First-principles data

hybrid DFT (HSE06) run on α-alumina (space group R-3c), complex formed by an Y-for-Al substitution and a Mg-for-Al substitution (YAl–MgAl), charge +1, spin 1, about C1 symmetry, nucleus: Al with 6 O at 1.80 to 2.13 Å, 2.13 Å from the atom with the most spin (remark: the isotropic part lacks core polarization) finished: isotropic ²⁷Al HFCC = -12.3 MHz, axial part b of the aluminum-27 hyperfine interaction (A∥ = A_iso + 2b) = -0.24 MHz
r²SCAN on HSE06 geometries run on wurtzite aluminum nitride, complex formed by a S-for-N substitution and a B-for-Al substitution (SN–BAl), charge 0, spin 1/2, about Cs symmetry, nucleus: Al with 4 N at 1.88 to 1.92 Å, 2.49 Å from the atom with the most spin, mean of 2 alike (remark: this charge is never the stable one; the isotropic part lacks core polarization) finished: isotropic ²⁷Al HFCC = -11.4 MHz, axial part b of the aluminum-27 hyperfine interaction (A∥ = A_iso + 2b) = 5.20 MHz